DFT results

wurtzite AlN doped with 8.33% In on the cation sites, (0001) film at -3% biaxial strain, one quasi-random Al44In4N48 cell, single domain by DFT (r2SCAN) (remark: not checked against measurements) -> elastic tensor component C11 439 GPa, elastic tensor component C12 180 GPa, elastic tensor component C13 112 GPa, elastic tensor component C33 453 GPa, elastic tensor component C44 102 GPa
ScOs3B4 (Cmcm), r2SCAN structure, axes a < c < b by LAK + Boltzmann transport with a constant mean free path (remark: the same calculation in r2SCAN missed its lab check; the mean Hall coefficient's sign depends on the scattering that is assumed; so anisotropic that a polycrystal's value can lie far from the mean; numerically unsure, as it hardly conducts in one direction) -> ordinary Hall effect (OHE) coefficient in a weak a-axis magnetic field at 295 K (negative for electrons) 15.5 ×10⁻¹⁰ m³/C, ordinary low-field Hall coefficient RH for B ∥ b at 295 K (negative for electrons) -1.48 ×10⁻¹⁰ m³/C, RH (ordinary, B → 0, B ∥ c, T = 295 K, negative if electron-like) 5.74 ×10⁻¹⁰ m³/C, ordinary Hall effect (OHE) coefficient averaged over orientations at 295 K (weak field, negative for electrons) 6.59 ×10⁻¹⁰ m³/C
the gas-phase dissociative electron attachment e⁻ + Si(vinyl)Cl3 → Si(vinyl)Cl2 + Cl⁻ by PBE0-D3(BJ)//ωB97X-D3(BJ) (remark: not checked against measurements) -> 0 K thermochemical limit for the reaction 1.10 eV
the gas-phase dissociation MoCl4(NCMe)2 → MoCl4(NCMe) + MeCN, NCMe: acetonitrile by r2SCAN-D4//ωB97X-D3(BJ) (remark: not checked against measurements) -> dissociation energy at 0 K 0.59 eV
initially bare Al(111), after adsorbing 7.3 Br per nm², removal of one surface atom as AlBr3(g), 0.83 nm² cell by RPBE//r2SCAN+rVV10 (remark: not checked against measurements; a rebuilt layer, which a real surface needn't reach; an upper bound) -> lowest-energy removal cost among the sites examined, any ligands taken off the surface 0.25 eV
the gas-phase insertion SiH2Cl2 + SiH2 → SiH2ClSiH2Cl by ωB97M-V//ωB97X-D3(BJ) (remark: this method missed its lab check on activation energies) -> enthalpic barrier at 298 K from infinitely separated reactants along the singlet reaction path -31.3 kJ mol⁻¹
tetragonal SnO, C substituting for Sn by hybrid DFT (HSE06) (remark: this method missed its lab check) -> only stable charge state 0.00 e
isolated neutral P–I atom pair, lowest electronic state found, the interaction energy over the bare nuclei's repulsion by scalar-relativistic r2SCAN (remark: not checked against measurements) -> interatomic screening function at 0.25 Å separation 0.183, interatomic screening function at 0.3 Å separation 0.147, interatomic screening function at 0.35 Å separation 0.117, interatomic screening function at 0.4 Å separation 0.0942, interatomic screening function at 0.45 Å separation 0.0769, interatomic screening function at 0.5 Å separation 0.0639
TiTaN₂ (I4₁/amd, #141), diffusion of the Ru_N-V_N complex, an ordered alloy by optB86b-vdW on r2SCAN geometries (remark: not checked against measurements; activation energies built on it missed their lab check) -> barrier to long-range 3D migration 2.23 eV, E_saddle,max (solute hops) − E_min (solute–vacancy pair) 2.23 eV
substitutional Al on Ni sites at the NiAl(110)/3C-SiC(111) interface (Si-terminated SiC), substituting on the most compressed Ni site, one antisite atom per 1.16 nm², matched at 10:14 surface cells, rotated by 10.9°, SiC strained by 1.4% and -0.6% by DFT (r2SCAN) (remark: not checked against measurements; an idealized interface, with no sites tried inside the SiC) -> E_seg vs. substitutional solute in bulk NiAl (E_seg < 0: segregation favored) 0.09 eV
gas-phase reaction As(OiPr)3 → AsH(OiPr)2 + Me2CO by ωB97M(2)//PBE0-D3(BJ) (remark: not checked against measurements) -> enthalpy change of the reaction at 298 K 99.0 kJ mol⁻¹
NH/RhAl(110), Al/Rh-terminated surface, 1.01 nm² cell by rev-vdW-DF2 (remark: the surface itself rearranges; may be far too high, as forms that rebuild the surface were set aside) -> work function Φ at 13.8 nm⁻² 3.89 eV, Δq_Bader per adsorbate (mean, negative for electron gain) at 13.8 nm⁻² -1.19 e
SiO2 on Si0.75Ge0.25(110) strained to Si, Si dangling bond (backed by three Si, a centre of the Pb family) near the interface, 0.9 Å into the Si0.75Ge0.25 from interface 1, total charge 0, reaction: Si• + H2 → Si-H + H by RPBE + transition-state theory with a kT/h prefactor (remark: one path at one site in one model; the released atom ends up bonded, not free; the reactants have a lower arrangement; the same calculation in HSE06 missed its lab check) -> log10(kf/s⁻¹) with zero-point energy correction at 125 °C 5.0, log10(kf/s⁻¹) with zero-point energy correction at 400 °C 8.5
O vacancy whose neighbors include 2 N in place of 2 O, near the interface of a-Al₂O₃ on a-InGa₃Zn₂O₈, 0.3 Å into the amorphous InGa3Zn2O8 from interface 1 by hybrid DFT (HSE06) (remark: one site in one model; shallow levels aren't counted; the defect moves or rebonds away from this site; includes a wider rearrangement of the stack) -> q(EF = E_VBM), a-InGa₃Zn₂O₈ 4 e, stable defect charge for the Fermi level at the bottom of the conduction band of amorphous InGa₃Zn₂O₈ 0.00 e
hydrogenated amorphous SiCN with 21 atomic percent hydrogen (simulated as Si₄₆N₃₂C₂₆H₂₈), reaction Si-C + NH3 → Si-NH2 + H-C of one molecule with one Si-C bond, at one 1.91 Å bond picked for a low product, with the attacked Si bonded to 2 N and 2 C, and the leaving C to 1 H and 3 Si at angles of 84°, 114° and 122° to the bond by r2SCAN on r2SCAN+rVV10 geometries (remark: barely checked against measurements; the glass is a bond-switching model; this glass's gap and easiest reactions may be those of defects; probably about 0.2 eV too low, to judge by coupled cluster on molecules) -> TS energy (relative to the isolated molecule and bare glass) 1.58 eV, activation energy relative to the molecule's lowest-energy state next to the bond 0.75 eV
amorphous Al₂O₃ film on amorphous In₃GaZn₂O₈, O atom (bonded to 2 Al at 1.72 to 1.83 Å and 1 Zn at 1.92 Å; 0.6 Å into the amorphous Al2O3 from the interface) in a stack by PBEsol ΔSCF on HSE06 geometries (remark: atoms' shifts narrowly missed their lab check; one small model of the interface; includes this model's interface dipole) -> O 1s core-level shift with respect to the mean binding energy in the a-In₃GaZn₂O₈ interior 0.41 eV, initial-state contribution to the O 1s core-level shift relative to the mean line inside the amorphous In₃GaZn₂O₈ -0.63 eV, final-state contribution to the O 1s core-level shift relative to the mean line inside the amorphous In₃GaZn₂O₈ 1.04 eV
α-quartz SiO₂, Mg-N pair (Mg_Si–N_O), charge +2, spin 1/2, about C1 symmetry, nucleus: Si with 4 O at 1.60 to 1.69 Å, 2.65 Å from the atom with the most spin by DD-PBE0 on HSE06 geometries (remark: the isotropic part lacks core polarization) -> ²⁹Si isotropic hyperfine coupling constant -73.6 MHz, silicon-29 dipolar hyperfine coupling constant (A∥ − A_iso)/2 -5.84 MHz
ZrO₂:Sr (Pca2₁, 3.12% cation-site substitution, 1.56% of O sites vacant for charge balance), (001) film at +1% biaxial strain, one quasi-random Zr31SrO63 cell, uniform polarization reversal through the tetragonal structure by r2SCAN+rVV10 (remark: the tetragonal structure is distorted) -> volume per cation at the transition state 34.74 Å³, calculated Eg (at the transition state) 4.2 eV
amorphous gallium zinc oxide with an atomic Ga:Zn ratio of 1:5, Zn atom (bonded to 4 O; to 5 O without the defect; 2.71 Å from the defect) at an O vacancy holding one H (charge +1; as H on metal; the missing O was bonded to 4 Zn; nearest metals Zn at 1.7 Å, Zn at 2.1 Å, Zn at 2.7 Å, Zn at 2.7 Å and Ga at 3.2 Å) by DFT (r2SCAN) (remark: such values missed their lab check; a learned potential made the glass) -> C_Q(⁶⁷Zn) 20.4 MHz, electric-field-gradient (EFG) asymmetry η 0.78
free-standing HfO₂ slab (parent phase: polar orthorhombic Pca21, orientation: (111), cation layers: 5), polar axis c, with 2 H2O taken up on each face per 45 Å² cell by r2SCAN+rVV10 (remark: not checked against measurements) -> average Bader charge per cation in cation layer 1 from the P+ surface 2.65 e, average Bader charge per cation in cation layer 2 from the P+ surface 2.66 e, average Bader charge per cation in cation layer 3 from the P+ surface 2.66 e, average Bader charge per cation in cation layer 4 from the P+ surface 2.67 e, average Bader charge per cation in cation layer 5 from the P+ surface 2.66 e
Ru(0001) with 1 ML of H in fcc sites, N atom (bonded to 3 C; one of 2 alike) of intact adsorbed 1,3-dimethylimidazol-2-ylidene, coverage 0.99 per nm² by PBEsol ΔSCF on r2SCAN+rVV10 geometries (remark: not checked against measurements; at best metastable, as a reacted form is lower; the hole is probably overscreened in this small cell) -> core-level N 1s binding-energy shift (relative to N bonded to 3 C in gaseous IMe, after adding the adsorbate-free surface's work function) -0.14 eV
second transition state in the aqueous cleavage of the Ge-H bond of GeH2(SiH3)-H (a cluster model of SiGe) by OH⁻, 3 further explicit waters, etchant at 1 mol/L, direct path with no adduct; at this point: H transfer by ωB97M-V/SMD//B3LYP-D4 -> partial charge on the central Ge from IAO population analysis 0.64 e, leaving-hydrogen IAO charge -0.46 e
gas-phase reaction CoCp2 + SiH(NH2)3 → CoHCp + Si(NH2)3(cyclo[CHCHCHCHCH]), second reactant: a molecular model of a hydride on nitride; surface modeled: silicon nitride by PBE0-D3(BJ)//ωB97X-D3(BJ) (remark: not checked against measurements; the saddle lies below the separated products; another of the model's groups binds in the highest saddle, which may lie too low) -> enthalpy change from separated reactants to the quartet-path TS at 298 K 78.1 kJ mol⁻¹
clean tungsten (110) surface, reaction Mo(NMe2)4 → Mo(NMe2)3* + NMe2* (Mo(NMe2)4 = tetrakis(dimethylamido)molybdenum) at a full inhibitor layer of butanethiol (bound by BuSH → C4H9* + S* + ½ H2; 2.7 per nm²), 1.48 nm² cell by rev-vdW-DF2//r2SCAN+rVV10 (remark: not checked against measurements; the inhibitors move aside, over an unknown barrier) -> reaction energy to the adsorbed products, relative to the separated reactants -0.40 eV